DFT results

Task: estimate the r²SCAN result for BiNbO4 [C2/c].
Answer: m_h* (7° from c) 1.4 m_e, b-axis hole mass m_h,b 4.0 m_e and effective mass of holes at 7° to the bc-plane normal 9.8 m_e